Simulation summary

crystal, space group, functional, remark, enthalpy of mixing ΔH_mix from the Pa-3 end members MgO2 and MgS2 [meV per atom]
rhombohedral Mg4S3O5, "R3, #146", LDA, doubtful: it includes the strain energy of another functional's geometry, 30.72